G0W0 from r²SCAN, before the exciton run on CaTe3O8 (C2/c) finished: computed G₀W₀ quasiparticle gap (excitonic effects neglected) = 4.29 eV